Computed values

Mo (Im-3m) (-1.2% uniaxial strain along [001]) was studied in SG4, where its near-Fermi-level density of states (DOS, window half-width ≈ 0.2 eV) equals 0.609 states/eV per atom, its Fermi-surface average of v_F equals 8.055 10⁵ m/s, its total energy per atom referenced to zero strain equals 3.382 meV/atom and its uniaxial stress (tension positive) equals -5.378 GPa.

LaPd6Pb (P4/mmm) was studied in GGA-PBEsol, where its near-Fermi-level density of states (DOS, window half-width ≈ 0.2 eV) equals 0.255 states/eV per atom, its Voigt–Reuss–Hill shear modulus equals 51.66 GPa, its Young's modulus E in the Hill approximation equals 138.3 GPa, its elastic modulus C11 equals 197.1 GPa, its elastic modulus C12 equals 109.8 GPa and its elastic modulus C13 equals 118.0 GPa.

Cu2Se3 (R-3m) was studied in HSEsol, where its near-Fermi-level density of states (DOS, window half-width ≈ 0.2 eV) equals 0.493 states/eV per atom.

Within HSE, CuAuSn (I4/mmm) (uniaxially strained by +3.6% along [100]) is found to have a near-Fermi-level density of states (DOS, window half-width ≈ 0.2 eV) of 0.251 states/eV per atom, a total energy per atom referenced to zero strain of 6.856 meV/atom and a uniaxial stress (tension positive) of 3.230 GPa.

AlW5 (C2/m) was studied in GGA-PBEsol, where its near-Fermi-level density of states (DOS, window half-width ≈ 0.2 eV) equals 0.526 states/eV per atom, its Voigt–Reuss–Hill shear modulus equals 127.3 GPa, its Young's modulus E in the Hill approximation equals 330.4 GPa, its isotropic Poisson ratio (VRH) equals 0.298, its polycrystalline longitudinal sound velocity equals 5.118 km s⁻¹ and its polycrystalline shear wave velocity equals 2.746 km s⁻¹.

Zr2V2C3N (R-3m) (in the Ti2V2C3N lattice) was studied in HSE, where its near-Fermi-level density of states (DOS, window half-width ≈ 0.2 eV) equals 0.279 states/eV per atom, its Voigt–Reuss–Hill shear modulus equals 233.8 GPa, its Young's modulus E in the Hill approximation equals 605.1 GPa, its elastic modulus C11 equals 775.1 GPa, its elastic modulus C12 equals 250.8 GPa and its elastic modulus C13 equals 422.6 GPa.

Within HSE03, Ta3Sn (Pm-3n) (+3% uniaxial strain along [111]) is found to have a near-Fermi-level density of states (DOS, window half-width ≈ 0.2 eV) of 0.863 states/eV per atom.

NbV4Ir (F-43m) (in the NbV4Co lattice) was studied in AM05, where its near-Fermi-level density of states (DOS, window half-width ≈ 0.2 eV) equals 1.296 states/eV per atom.

TiRuCoAl (Pmmm) was studied in r²SCAN, where its near-Fermi-level density of states (DOS, window half-width ≈ 0.2 eV) equals 0.124 states/eV per atom, its Voigt–Reuss–Hill shear modulus equals 128.8 GPa, its Young's modulus E in the Hill approximation equals 322.0 GPa, its isotropic Poisson ratio (VRH) equals 0.250, its polycrystalline longitudinal sound velocity equals 7.170 km s⁻¹ and its polycrystalline shear wave velocity equals 4.141 km s⁻¹.

Within GGA-PBEsol, Ni5GaP (P4/mmm) is found to have a near-Fermi-level density of states (DOS, window half-width ≈ 0.2 eV) of 0.179 states/eV per atom.

Mg4AuCu2Al (C2/m) (+2.25% shear strain between [100] and [010]) was studied in MS-B86bl, where its near-Fermi-level density of states (DOS, window half-width ≈ 0.2 eV) equals 0.277 states/eV per atom.

nickel diselenide (C2/m) (+1.2% biaxial strain parallel to (001)) was studied in GGA-PBEsol, where its near-Fermi-level density of states (DOS, window half-width ≈ 0.2 eV) equals 0.543 states/eV per atom, its total energy per atom referenced to zero strain equals 2.555 meV/atom and its mean in-plane stress σ_∥ (positive = tensile) equals 1.936 GPa.

Within r²SCAN, NiCuAl4 (P3m1) (-2% biaxial strain parallel to (10-10)) is found to have a near-Fermi-level density of states (DOS, window half-width ≈ 0.2 eV) of 0.304 states/eV per atom and a mean in-plane stress σ_∥ (positive = tensile) of -4.777 GPa.

Ag3Ir2Co5 (P3m1) was studied in GGA-PBEsol, where its near-Fermi-level density of states (DOS, window half-width ≈ 0.2 eV) equals 0.989 states/eV per atom, its DOS spin polarization near E_F equals -22.51 % and its largest single-site spin moment (m_max) equals 1.708 Bohr magnetons.

Mo5Ag3 (C2/m) was studied in LDA, where its near-Fermi-level density of states (DOS, window half-width ≈ 0.2 eV) equals 0.880 states/eV per atom.

LaIrPd (Imma) (+3% biaxial strain parallel to (001)) was studied in GGA-PBEsol, where its near-Fermi-level density of states (DOS, window half-width ≈ 0.2 eV) equals 0.629 states/eV per atom, its total energy per atom referenced to zero strain equals 15.20 meV/atom and its mean in-plane stress σ_∥ (positive = tensile) equals 4.031 GPa.

Ca2Ag2GaSn3 (Cm) (at 0.5 GPa) was studied in PBEsol+D3(BJ), where its near-Fermi-level density of states (DOS, window half-width ≈ 0.2 eV) equals 0.398 states/eV per atom.

Within LDA, IrRh2CoAl4 (R-3m) is found to have a near-Fermi-level density of states (DOS, window half-width ≈ 0.2 eV) of 0.401 states/eV per atom.

TiNi3Al5 (Imm2) was studied in OFR2, where its near-Fermi-level density of states (DOS, window half-width ≈ 0.2 eV) equals 0.574 states/eV per atom.

WTi2S4Se2 (P-6m2) was studied in r²SCAN+D3(BJ), where its near-Fermi-level density of states (DOS, window half-width ≈ 0.2 eV) equals 0.389 states/eV per atom.

Within HSE, NbIrGa5 (P4/mmm) (15 GPa) is found to have a near-Fermi-level density of states (DOS, window half-width ≈ 0.2 eV) of 0.299 states/eV per atom.

Pd4Cu3Ge (I4/mmm) (under biaxial strain of +2.4% in the (001) plane, other dimensions fixed) was studied in GGA-PBEsol, where its near-Fermi-level density of states (DOS, window half-width ≈ 0.2 eV) equals 0.338 states/eV per atom, its total energy per atom referenced to zero strain equals 16.93 meV/atom and its mean in-plane stress σ_∥ (positive = tensile) equals 8.130 GPa.

Within GGA-PBEsol, ScAg5As (P4/mmm) (+2% biaxial strain parallel to (001)) is found to have a near-Fermi-level density of states (DOS, window half-width ≈ 0.2 eV) of 0.491 states/eV per atom, a total energy per atom referenced to zero strain of 2.997 meV/atom and a mean in-plane stress σ_∥ (positive = tensile) of 1.219 GPa.

CaNiSnGe2 (I4mm) was studied in PBEsol+SOC, where its near-Fermi-level density of states (DOS, window half-width ≈ 0.2 eV) equals 0.357 states/eV per atom.